First-principles data

| formula | space group | system | functional | net magnetic moment μ [μ_B/atom] |
|---|---|---|---|---|
| Co1 Fe1 (110) surface | Pm-3m | 5.9 Å slab | LDA | 2.2 |
| Cs2K2OsO4 | C2/m | - | HSE06 | 0.2 |
| Cr1 K1 S2 | P-3m1 | - | mBEEF | 0.8 |
| Cr1 Fe3 Sb4 (10-10) surface | P-3m1 | 10.2 Å slab | TM | 1.0 |
| Co3 Fe5 (100) surface | I4/mmm | 9.9 Å slab | r2SCAN | 2.5 |
| Co3 Fe1 Pd2 (10-10) surface | P-3m1 | 6.8 Å slab | HSEsol | 1.7 |
| MnFeSn4 | I422 | (100) surface, 12.9 Å film | HSE06 | 1.0 |
| Al1 Au2 Ti1 | P4/mmm | - | OFR2 | 0.3 |